| formula | space group | system | functional | remark | result |
|---|---|---|---|---|---|
| isolated system of one neutral beryllium atom and one neutral gold atom | - | lowest-energy state found, with respect to the isolated atoms | scalar-relativistic CCSD(T) | not checked against measurements | interaction potential at an internuclear distance of 0.15 Å 9143.3 eV; interaction potential at an internuclear distance of 0.2 Å 5055.7 eV; interaction potential at an internuclear distance of 0.25 Å 3109.0 eV; interaction potential at an internuclear distance of 0.3 Å 2049.8 eV; interaction potential at an internuclear distance of 0.35 Å 1401.1 eV; interaction potential at an internuclear distance of 0.4 Å 980.9 eV |
| an O vacancy in amorphous In-Ga-Zn oxide (In:Ga:Zn = 1:1:4) | - | 156-atom sample no. 4, Fermi level at the conduction band minimum, against ½O2 | r2SCAN meta-GGA | a learned potential made the glass; not checked against measurements; corrected for the glass's own relaxation | E_form (q = +2, most stable site) 2.17 eV; E_form (q = 0, most stable site) 2.68 eV |
| reaction CpH* → (Cp)* + H* on Ru/Si-terminated CsCl-type RuSi(110) | - | - | r2SCAN+rVV10//rev-vdW-DF2 | not checked against measurements | reaction energy at infinite separation of the adsorbed species 0.29 eV |
| NH3-promoted aqueous-phase hydrolysis of the Ge-Si linkage in the GeH2(SiH3)-SiH3 cluster representing SiGe | - | with 3 extra water molecules treated explicitly, 1 mol L⁻¹ etchant, direct pathway involving no adduct | r2SCAN-D4/SMD//B3LYP-D4 | this method missed its lab check; the change with temperature is unreliable; ωB97M-V's barriers for Ge and SiGe are far above those from measured etch rates | common logarithm of the transition-state theory (TST) rate per bond per second in 1 molar etchant at 80 °C -11.4 |
| CH3/c-TaN(100), clean surface, distorted | - | molecular adsorbate, areal density 0.65 nm⁻² | vdW-DF2 | the same calculation in r2SCAN+rVV10 missed its lab check; the thin slab distorts; the surface is metastable, as it has a lower form | electronic adsorption energy ΔE_ads, exothermic negative -2.36 eV |
| splitting of CH3NH* into CH3* + NH* on the mixed hafnium/nitrogen-terminated HfN(100) surface | - | - | optB88-vdW//rev-vdW-DF2 | not checked against measurements; the program warned about an electronic state | reaction energy at infinite separation of the adsorbed species -0.19 eV |
| wurtzite OZn | - | Li–vacancy complex (Li(Zn)–Va(Zn)), charge -2, spin 1/2, about C1 symmetry, nucleus: Zn with 4 O at 1.93 to 1.98 Å, 1.97 Å from the atom with the most spin | DD-PBE0 on HSE06 geometries | the isotropic part lacks core polarization | ⁶⁷Zn isotropic hyperfine interaction A_iso -20.2 MHz; ⁶⁷Zn dipolar hyperfine coupling T (A∥ = a_iso + 2T) 2.21 MHz |
| amorphous phase of In-Ga-Zn-O with 1:1:2 cation stoichiometry | - | In atom (bonded to 5 O at 2.05 to 2.26 Å), defect-free quenched configuration #6 | r2SCAN meta-GGA | such values missed their lab check, which had only other elements; a learned potential made the glass | quadrupole coupling constant C_Q of ¹¹⁵In -187 MHz; EFG tensor asymmetry 0.62 |
| gas-phase reaction Hf(CH3O)(MeCp)2(CH3) + cyclo[NHSiH2NHSiH2] → Hf(NHSiH2NHSiH2CH3)(CH3O)(MeCp)2 | - | second reactant: a molecular model of a silazane ring of two Si; surface modeled: silicon nitride | ωB97X-D3(BJ) | a structure keeps a stray imaginary mode | entropy of the singlet transition state relative to the separated reactants at 298 K and 1 bar -218.3 J/(mol K); vibrational zero-point component of Δ‡H on the singlet PES referenced to the separated reactants 11.1 kJ mol⁻¹ |
| SiH2I2 on clean InP(110) | - | molecular adsorbate, areal density 0.68 nm⁻² | RPBE-D3//r2SCAN+rVV10 | the same calculation in r2SCAN+rVV10 missed its lab check; at best metastable, as a reacted form is lower in r2SCAN+rVV10 | electronic adsorption energy ΔE_ads, exothermic negative -0.79 eV |
| O-deficient site (V_O) with added N close to the a-Al2O3/a-InGaZnO4 interface | - | 1.4 angstroms inside the Al2O3 (amorphous) from interface 2 | r2SCAN meta-GGA | one site in one model; the glass itself may hold the carrier; the same calculation in HSE06 missed its lab check | trap energy E_T − E_V for the 0/-1 transition, with respect to the a-InGaZnO4 valence band 1.34 eV |
| Si-I | - | Mn substitutional (Mn(Si)) | DD-RSH-CAM | - | shortest Mn–Si bond length, q = +1 2.52 angstrom; Mn displacement from the ideal lattice site, charge state +1 0.10 angstrom; shortest Mn–Si bond length, q = 0 2.48 angstrom; Mn displacement from the ideal lattice site, charge state 0 0.03 angstrom; shortest Mn–Si bond length, q = -1 2.45 angstrom; Mn displacement from the ideal lattice site, charge state -1 0.04 angstrom |
| Si-N bond breaking in silicon nitride (modeled by the cluster Si(NH2)3-NHSiH3) by H2O with assistance from F⁻ in aqueous solution | - | 3 added explicit waters, c(etchant) = 1 mol/L, along the associative path | ωB97M-V/C-PCM//B3LYP-D4 | this method missed its lab check | Gibbs free energy of the reactant complex relative to the separated reactants at 25 °C 32.7 kJ mol⁻¹; first transition-state Gibbs energy referenced to infinitely separated reactants (silicon–oxygen bond formation and 2 hydrogen transfers, 25 °C) 95.3 kJ mol⁻¹; ΔG of the first intermediate (adduct) vs. separated reactants at 25 °C 28.0 kJ mol⁻¹; G(TS2) − G(separated reactants) for H transfer at 25 °C 65.4 kJ mol⁻¹; ΔG(IM2) relative to isolated reactants (adduct, T = 25 °C) 67.1 kJ mol⁻¹; Gibbs free energy change for forming the third intermediate (adduct) from the isolated reactants at 25 °C 61.2 kJ mol⁻¹ |
| the second transition state in the aqueous cleavage of the Si-O bond of Si(OH)3-OSi(OH)3 (a cluster model of SiO2) by two HF | - | 3 further explicit waters, etchant at 1 mol/L, its parts already together, associative path; at this point: Si-O breaks and 2 H transfers | B3LYP-D4/C-PCM | - | Si(central)–O(leaving) bond length 2.257 angstrom; absolute value of the imaginary frequency 140 cm-1 |
| the gas-phase dissociative ionization e⁻ + InMe(NH2) → In(NH2) + CH3⁺ + 2 e⁻ | - | - | PBE0-D3(BJ)//ωB97X-D3(BJ) | not checked against measurements | thermochemical threshold E_th(0 K) 10.81 eV |
| amorphous SiO2 on an amorphous InGaZnO4 substrate (structural model 2) | - | O atom (bonded to 1 H at 0.98 Å and 1 Si at 1.66 Å with an angle of 114°; bonded to the added H; 0.5 Å into the amorphous InGaZnO4 from the interface) at an O vacancy with added H (charge +3; 0.4 Å into the amorphous InGaZnO4 from the interface) in a stack | HSE06 hybrid DFT | one small model of the interface; includes a wider rearrangement of the stack; atoms move off their sites; the passivant doesn't stay bonded at the defect | ground-state intrinsic atomic orbital (IAO) charge on the oxygen atom -0.80 e |
| wz-Ga0.75Sc0.25N with a cation-site In concentration of 12.5% | - | fully relaxed, single Ga30Sc12In6N48 SQS | HSE06 on r2SCAN+rVV10 geometries | this method missed its lab check | computed energy gap (counting any defect levels) 3.21 eV |
| reaction Co(iPr-dad)2(g) + 2 SiH2I2(g) → CoSi2(s) + 3 CH3CCH(g) + 2 CH3CN(g) + 1/2 C2H4(g) + 2 HCN(g) + 5 H2(g) + 4 HI(g) | - | iPr-dad: 1,4-diisopropyl-1,4-diazabutadiene | optB88-vdW//rev-vdW-DF2 | this method missed its lab check, putting depositions too far uphill | ΔE_rxn (electronic) 13.89 eV; Gibbs free energy change at 200 °C for gaseous reactants and products each at 1 bar 2.43 eV; Gibbs free energy change at 300 °C for gaseous reactants and products each at 1 bar 0.43 eV; Gibbs free energy change at 400 °C for gaseous reactants and products each at 1 bar -1.57 eV |
| threefold-coordinated Ga atom with one dangling bond and three N neighbours, near the interface between SiO2 and the polar faces of Al0.25Ga0.75N | - | 0.6 Å into the Al0.25Ga0.75N from interface 1, the metal face, (0001), of Al0.25Ga0.75N against SiO2, total charge 0, reaction: Ga• + H2O → Ga-OH + H | HSE06 hybrid DFT | one path at one site in one model; the released atom ends up bonded, not free; an end point may not be fully relaxed; may include a change elsewhere in the stack; the end is hardly a minimum; more than one step, with one saddle converged; the products have a lower arrangement; not checked against measurements | energy of the transition state relative to the final state 0.03 eV |
| rutile TiO2 with 1 Al for Ti and 1 V for Ti in 16 formula units | - | lowest arrangement found, stress-free, space group Cm, the ideal rutile cell's axes a ≤ b | r2SCAN+rVV10 | not checked against measurements; the cell is polar, so this may be a frozen ferroelectric's response; undoped rutile TiO2 comes out much too soft; includes local shifts around the defects | ionic polarization calculated from formal charges 8.6 μC/cm2 |
| Si0.5Ge0.5(100)-(2×1):H (1 H per dimer atom) | - | slab cell with a surface area of 1.22 nm² | r2SCAN+rVV10 | one random arrangement of the alloy | slab HOMO energy vs. vacuum -5.06 eV; lowest unoccupied eigenvalue of the slab, aligned to the vacuum level -3.38 eV |
| reactant complex of the gas-phase oxygen transfer MoOCl3 + CO → MoCl3 + CO2 | - | doublet state | PBE0-D3(BJ)//ωB97X-D3(BJ) | not checked against measurements | enthalpy at 298 K with respect to the infinitely separated reactants -52.4 kJ mol⁻¹ |
| amorphous SiO2 with a surface OH concentration of 4.1 per nm² | - | reaction O-H* + (O)2WCl3* → (O)3WCl2* + HCl (later ligand exchange; following O-H* + WCl5 → O-WCl4* + HCl and then O-H* + O-WCl4* → (O)2WCl3* + HCl; the grafted W is bonded to two O of the surface), lateral cell area of 1.45 nm² | transition-state theory on rev-vdW-DF2//r2SCAN+rVV10 | r2SCAN+rVV10 missed its lab check on barriers; may be largely strain; one patch of a glass that a learned potential made | lg(k/s⁻¹) at 100 °C -1.7; lg(k/s⁻¹) at 200 °C 1.2; lg(k/s⁻¹) at 300 °C 3.2; lg(k/s⁻¹) at 400 °C 4.5 |
| Mo native oxide, modeled as a-MoO3 with 4.1 OH/nm² | - | reaction Ru(tmm)(CO)3 → Ru(tmm)(CO)2* + CO (Ru(tmm)(CO)3 = tricarbonyl(trimethylenemethane)ruthenium) at a full inhibitor layer of (dimethylamino)trimethylsilane (bound by SiMe3(NMe2) + H* → SiC3H9* + C2H7N; 2.7 per nm²), cell footprint 1.46 nm², gas pressure set to 10 Pa | transition-state theory on r2SCAN+rVV10 | not checked against measurements; one patch of a glass that a learned potential made; with estimated vibrations | Arrhenius E_a of the reaction from the adsorbed state at 250 °C 2.00 eV; log10 of the attempt frequency for reaction from the adsorbed state in s⁻¹ at 250 °C 13.5; decadic logarithm of the rate coefficient in s⁻¹ for reaction out of the adsorbed state at 250 °C -5.8; log10 of the back-reaction rate constant in s⁻¹ at 250 °C 10.7; Arrhenius activation energy for product desorption into the gas phase at 250 °C 0.17 eV; log10 of the pre-exponential factor for product desorption in s⁻¹ at 250 °C 13.9 |
| ordered Hf0.5Zr0.5O2 | Pc, No. 7 | vacant Hf site (Va(Hf)), polar orthorhombic phase, Hf and Zr in alternate (001) planes, charge -1, spin 1/2, about C1 symmetry, nucleus: Zr with 7 O at 2.05 to 2.33 Å, 4.18 Å from the atom with the most spin | r2SCAN on HSE06 geometries | the state is in doubt | quadrupolar coupling constant of ⁹¹Zr -25.2 MHz; net spin within the atom's Voronoi cell 0.000 electrons |
| In | I4/mmm, No. 139 | cleavage on the (001) plane, body-centred tetragonal structure, cut between atomic planes 2.52 Å apart | r2SCAN+rVV10 on r2SCAN geometries | not checked against measurements; in r2SCAN the structure is unstable, or nearly so, even before it's strained | relaxed work of separation W_sep in the 1×1 surface cell (both surfaces combined) 1.023 J/m^2; rigid W_sep (both faces together, unrelaxed) 1.034 J/m^2; σ_max of the rigid traction–separation curve (estimated at the r²SCAN peak position) 4.50 GPa |
| gas-phase reaction SnCl3(OEt) → SnHCl3 + MeCHO | - | - | ωB97M(2)//PBE0-D3(BJ) | not checked against measurements | molar enthalpy of reaction, Δ_rH_m, at 298 K 84.9 kJ mol⁻¹ |
| amorphous Al2O3 with 7.2 OH per nm² | - | reaction HfCpCl3 → Hf(C5H5)Cl2* + Cl* (with one of the surface's OH pulled off it and onto the Hf in the product's settled form; HfCpCl3 = trichloro(cyclopentadienyl)hafnium), 1.11 nm² cell | optB88-vdW//r2SCAN+rVV10 | r2SCAN+rVV10 missed its lab check on barriers; one patch of a glass that a learned potential made; other bonds change too; the saddle may be that of another motion; the slab has a lower form | transition-state energy relative to the separated reactants -0.89 eV |
| reaction hfac* → CF2C(O)CHC(CF3)O* + F* on Al-terminated θ-CuAl2(001) | - | hfac: hexafluoroacetylacetonate | harmonic transition-state theory on RPBE//rev-vdW-DF2 | - | log10(k_rev/s⁻¹) at 300 °C, per site at unit coverages -6.4 |
| gas-phase dissociation Fe(C4H6)(CO)2 → Fe(CO)2 + 1,3-C4H6 | - | ligand: butadiene | r2SCAN-D4//ωB97X-D3(BJ) | not checked against measurements; a ground state's spin is unsure | D_0 2.63 eV |
| H-saturated Ge(100)-2×1 (two H per dimer, one on each Ge) | - | band of the umbrella of CH3 bonded to N (6 modes per cell) at the reacting site after the step Ge-H* + Hf(NMe2)4 → Ge-Hf(NMe2)3* + HNMe2, A_cell = 1.3 nm² | rev-vdW-DF2 | the product may have lower forms | intensity-weighted harmonic frequency ΣI_iω_i/ΣI_i 1406 cm-1 |
| amorphous phase of In-Ga-Zn-O with 2:1:3 cation stoichiometry | - | Zn atom (bonded to 4 O; to 3 O without the defect; 2.22 Å from the defect) at an O vacancy (charge +2; the missing O was bonded to 1 In and 2 Zn; nearest metals Zn at 2.2 Å, Zn at 2.3 Å, In at 2.4 Å, Zn at 3.1 Å and In at 3.1 Å) | r2SCAN meta-GGA | such values missed their lab check; a learned potential made the glass; the sign means little, as η is near 1 | ⁶⁷Zn NMR quadrupolar coupling parameter C_Q 26.6 MHz; EFG tensor asymmetry 0.98 |